Simulation summary

N$_{2}$H$_{4}$(ads) → 2 NH$_{2}$(ads) on Mo(110) with 6.2 preadsorbed Br atoms per nm², slab cell with a surface area of 1.12 nm²; harmonic transition-state theory on r2SCAN+rVV10//rev-vdW-DF2 (remark: the same calculation in rev-vdW-DF2 missed its lab check on clean surfaces' barriers); log10 of the forward rate constant in s⁻¹ (200 °C) 7.0; log10 of the forward rate constant in s⁻¹ (300 °C) 8.1; log10 of the forward rate constant in s⁻¹ (400 °C) 8.9; log10 of the backward rate constant in s⁻¹ (300 °C, per site at unit coverages) -15.8
Ru(0001) (clean surface), inhibitor layer of (3-aminopropyl)triethoxysilane (bound by APTES → SiC9H22NO3* + ½ H2), 1.57 nm² periodic slab, molecular surface concentration 0.6 nm⁻²; r2SCAN+rVV10; mean length of the N-Ru bonds to the surface 2.18 Å; mean length of the C-Ru bonds to the surface 2.17 Å; mean length of the O-Ru bonds to the surface 2.27 Å; mean Bader charge of a molecule's largest adsorbed fragment -0.25 e; change in the cell's dipole moment from the uninhibited surface (positive if its positive end points outward) 1.48 e Å
t-phase HfO$_{2}$ (P42/nmc) with 6.25% Al (cation-site basis) and 1.56% compensating O vacancies (O-site basis), 0 GPa, Hf$_{30}$Al$_{2}$O$_{63}$ quasirandom supercell, single configuration; r2SCAN+rVV10 (remark: not checked against measurements; the tetragonal cell is distorted, and is tetragonal only on average); shortest edge of the pseudocubic cell 5.049 Å; middle edge of the pseudocubic cell 5.050 Å; longest edge of the pseudocubic cell 5.163 Å
Si, point defect $\mathrm{Nb_{i}}$, net magnetization 2 μB (q = +1), 1 μB (q = 0); HISS; mass-weighted displacement ΔQ between the charge states (+1/0) 1.09 amu^½ Å; largest displacement of an atom between the charge states (+1/0) 0.07 Å
polar orthorhombic (Pca21) HfO2 with uncompensated vacancies on 1.56% of the O sites, stress-free, Hf32O63 cell, uniform polarization reversal with oxygen crossing the cation planes, through Pbcm; r2SCAN (remark: not checked against measurements); switching barrier 174.0 meV per formula unit; energy of the reversed state relative to the start, with the dopants left in place 0.0 meV per formula unit; spontaneous polarization (half the charge switched along c) 68.8 μC/cm²
adsorbed CH$_{2}$N(CH)CH$_{2}$ on Pt(111); optB88-vdW//rev-vdW-DF2 (remark: the same calculation in rev-vdW-DF2 missed its lab check); formation energy (against CH4(g), NH3(g) and H2(g)) 3.36 eV
amorphous Ga-Zn oxide (Ga:Zn = 1:1), Zn atom (bonded to 4 O; 3.65 Å from the defect) at an O vacancy holding one H (charge +1; as H on metal; the missing O was bonded to 2 Ga and 2 Zn; nearest metals Zn at 1.8 Å, Zn at 2.0 Å, Ga at 2.5 Å, Zn at 3.0 Å and Ga at 3.0 Å); r2SCAN (remark: not checked against measurements; a learned potential made the glass; without the cell's charged background, about 0.2 eV higher per unit of positive charge; with the core hole its sign may differ); initial-state Zn 1s binding-energy shift (relative to its element's mean in the defect-free film) 0.14 eV; initial-state Zn 1s binding-energy shift (relative to the same atom without the defect) 0.10 eV
H-covered Si(001)-2×1, with one Ge atom in the nearest like top site that isn't bonded to the site, reaction H* + H* → H2(g) (recombinative desorption) at the two atoms of one dimer (Si-H and Si-H), 2.36 nm² cell; r2SCAN+rVV10; zero-point correction to the activation barrier -0.10 eV; zero-point correction to the reaction energy (to the separated products) -0.16 eV
the gas-phase dissociation FeBr2(CO)⁻ → FeBr(CO)⁻ + Br; ωB97M-V//ωB97X-D3(BJ) (remark: not checked against measurements; spin-contaminated); dissociation energy at 0 K 4.03 eV
vapor-phase conversion of ZrF$_{4}$ to Zr(N(CH$_{3}$)$_{2}$)F$_{3}$ by ligand exchange with SiH$_{3}$N(CH$_{3}$)$_{2}$ (byproduct SiH$_{3}$F); ωB97X-D3(BJ); reaction entropy at 298 K and 1 bar 6.6 J/(mol K); zero-point contribution to the reaction enthalpy -1.3 kJ/mol
Al$_{0.67}$Sc$_{0.33}$N:Si with compensating cation vacancies, layered hexagonal with the layers fixed flat, cation-site fractions 12.5% Si and 4.17% vacant, 0 GPa, Al$_{24}$Sc$_{16}$Si$_{6}$N$_{48}$ quasirandom supercell, single configuration; PBEsol (remark: not checked against measurements); lattice constant a 3.415 Å; lattice constant c 4.262 Å
monoclinic HfO2 (space group P21/c), Mg on Hf's site, charge -1, spin 1/2, about C1 symmetry, nucleus: O with 2 Hf at 2.16 to 2.23 Å and 1 Mg at 2.17 Å, with the most spin; PBEsol on HSE06 geometries (remark: this charge is never the stable one); isotropic ¹⁷O hyperfine coupling a -21.3 MHz; axial ¹⁷O hyperfine coupling b (A∥ = a + 2b) -85.7 MHz; quadrupole coupling eQVzz/h of ¹⁷O -9.42 MHz; net spin on the atom (in its Voronoi cell) 0.591 electrons
atomic N adsorbed on Sc/Si-terminated ScSi(010) (axes c < a < b); RPBE//rev-vdW-DF2 (remark: the same calculation in rev-vdW-DF2 missed its lab check); formation energy (against NH3(g) and H2(g)) 0.36 eV
gaseous Cu(O2CH), name: (formato)copper; ωB97M-V//ωB97X-D3(BJ) (remark: not checked against measurements; the double hybrid and the other functionals disagree); vertical ionization energy 9.38 eV; adiabatic ionization energy 8.99 eV
monoclinic ZnGaInO$_{4}$ (space group P2/m), point defect $\mathrm{O_{i}}$, Ga and Zn ordered in rows, charge 0, C1 but nearly Cs symmetry, local vibrational mode: the only one, mainly a stretch of O-O; r2SCAN (remark: its lab check passed, but had no case like this); isotope shift of the harmonic wavenumber (¹⁸O in place of ¹⁶O at the defect's O) -25.5 cm-1; isotope shift of the harmonic wavenumber (¹⁸O in place of ¹⁶O at an O 1.45 Å from the defect's O) -29.9 cm-1
gas-phase dissociation GaH2(SMe) → GaH2 + SMe; PBE0-D3(BJ)//ωB97X-D3(BJ) (remark: not checked against measurements); bond dissociation energy at 0 K 3.48 eV